{"compound": "Au", "space_group": "Fm-3m, #225", "system": "Re_Au at the (111) intrinsic stacking fault", "method": "r2SCAN", "magnetic moment of Re (on the site nearest the fault plane) [μB]": 2.24, "magnetic moment of Re (far from the fault) [μB]": 2.06}